First-principles data

Q: What does rev-vdW-DF2 give for the reaction Mo(PhEt)2* → Mo(cyclo[C(CHCH3)CHCHCHCHCH])(PhEt)* + H* on Mo(321) precovered with 9.0 NH per nm² (1.67 nm² cell, PhEt: ethylbenzene) (remark: the layer rearranges into a higher form than its reference, and a lower one may exist; the search may have missed a lower arrangement of the layer)?
A: The C-H distance in the transition state (breaking bond) is 1.48 Å, the magnitude of the transition state's imaginary frequency (rigid slab) is 836 cm-1, the net Bader charge on the adsorbate in the transition state is -1.19 e and the zero-point correction to the forward barrier is -0.27 eV.